formula & space group & case & theory & remark & M_tot per cell [μB] & maximum local spin moment [μB] \\
\hline
In2GaAlN4 & No. 82 & Cd_Ga, site fraction 1/4 & DFT (PBE) & doubtful & 0.333 & 0.059 \\
TiSi4C5 & No. 160 & N_C (site 4 of 5), x_N = 20% & DFT (PBEsol) & doubtful & 0.260 & 0.126 \\
NaCl & - & neutral Vac_Cl, supercell size: 32 atoms & DFT (PBE) & - & 1 & 0.123 \\
stishovite (SiO2) & - & P_O, site fraction 1/16 & TPSS & - & 1 & 0.350 \\
CdI2-type SnSe2 & - & In_Sn, site fraction 1/9 & PBEsol+D3 & doubtful & 0.495 & 0.090 \\
ordered Na0.5Li0.5C & No. 5 & Ba_Na (14-fold site), site fraction 1/6 & DFT (PBE) & - & 0.998 & 0.053 \\
WMoSe2Te2 & No. 187 & Sb_Se, x_Sb = 25% & DFT-LDA & doubtful & 0.109 & 0.067 \\
YIn2N3 & P-3m1 & neutral N vacancy (next to 3 In and 3 Y), 24-atom cell & DFT (PBEsol) & doubtful: the moment doesn't fit the electron count, so bands are partly filled on this k-mesh & 0.625 & 0.022 \\
niningerite (MgS) & - & As_S, x_As = 3.7% & r2SCAN meta-GGA & - & 1 & 0.323 \\
CaMgF4 & No. 65 & Ag_Mg, site fraction 1/4 & revPBE+D3(BJ) & - & 1 & 0.567 \\
Zr2GeSiO8 & No. 115 & Sb_Zr, site fraction 1/4 & DFT (PBE) & - & 1 & 0.181 \\
diamond (C) & - & F_C, site fraction 1/32 & RPBE & - & 1 & 0.200 \\
ordered In0.5Ga0.5S & - & neutral Vac_In in a sheet, supercell size: 36 atoms & r²SCAN+D4 & - & 1 & 0.225 \\
Zr3SiO8 & No. 215 & neutral Vac_Si, supercell size: 48 atoms & r²SCAN+rVV10 & - & 4 & 0.683 \\
BN & No. 187 & C_N (site 1 of 2), x_C = 7.14% & mBJ & - & 1 & 0.343 \\
Mg2GeHfO6 & No. 146 & Ga_Hf, site fraction 1/4 & r2SCAN meta-GGA & - & 1 & 0.102 \\
GeSi5N8 & I-4 & neutral N interstitial, 28-atom cell & PBE+D3 & - & 1 & 0.278 \\
Sc3YAl2N6 & Cm & C substituting for N (site 6 of 6), 5.56% C & DFT (PBEsol) & - & 0.998 & 0.300 \\
antiperovskite Na3OCl & - & Pb_Na, site fraction 1/24 & r2SCAN meta-GGA & - & 1 & 0.285 \\
Al6Sb5As & No. 6 & neutral Vac_Sb (site 2 of 5), supercell size: 24 atoms & HSE06 hybrid DFT & doubtful & 0.000 & 0.000 \\
BiSbTe3 & - & Si_Bi in a sheet, x_Si = 25% & PBEsol+D3(BJ) & doubtful: the moment doesn't fit the electron count, so bands are partly filled on this k-mesh & 0.730 & 0.089 \\
β-GaAlO3 & - & N_O (next to 3 Al and 1 Ga), x_N = 16.7% & DFT-LDA & doubtful: the moment doesn't fit the electron count, so bands are partly filled on this k-mesh & 0.835 & 0.198 \\
NaLiTaNbO6 & No. 146 & neutral Li_i, supercell size: 40 atoms & DFT (PBE) & doubtful & 0.304 & 0.033 \\
Cs2NaCl3 & No. 164 & neutral Vac_Cl (3-fold site), supercell size: 24 atoms & DFT (PBEsol) & doubtful: the moment doesn't fit the electron count, so bands are partly filled on this k-mesh & 0.889 & 0.010 \\
BaSrTi2O6 & No. 160 & Fe_Ti (site 2 of 2), site fraction 1/8 & PBE+U & - & 4 & 3.418 \\
2H-WS2 & P63/mmc & neutral W-on-S antisite, 24-atom cell & DFT-LDA & - & 2 & 1.459 \\
CrO3 & No. 40 & Ta_Cr, x_Ta = 12.5% & LDA+U & - & 1 & 0.465 \\
In3GaN4 & P3m1 & neutral In vacancy (site 2 of 3), 32-atom cell & DFT (PBEsol) & - & 2.932 & 0.465 \\
ordered Sn1.5Si1.5N4 & No. 174 & neutral Vac_N (next to 1 Si), supercell size: 28 atoms & HSE06 hybrid DFT & doubtful & 0.250 & 0.075 \\
beta-MoSi2 & - & substitutional vanadium on the Mo site, x_V = 16.7% & LDA (VWN) & doubtful & 0.207 & 0.097 \\
Mg4ZrTiO8 & C2/m & neutral Mg vacancy (4-fold site), 28-atom cell & DFT (PBEsol) & - & 2 & 0.701 \\
ordered Sn0.5Si0.5O2 & No. 65 & N_O (4-fold site), x_N = 3.12% & r2SCAN meta-GGA & - & 1 & 0.665 \\